PBEsol predicts that La at the Σ9 (114)[1-10] symmetric tilt grain boundary in bcc Mo (one solute atom per 0.84 nm²) (remark: the same calculation in r2SCAN missed its lab check) has a segregation energy from a substitutional site in bulk Mo (negative if bound) (most stable site) of -2.87 eV.